Within r2SCAN, the MnP-type NiSi (011) twin boundary with Mn in place of Ni (1.51 solutes per nm² of boundary) (remark: not checked against measurements) is found to have a segregation energy at the most favorable site relative to the corresponding bulk NiSi site, negative if segregating of -0.08 eV.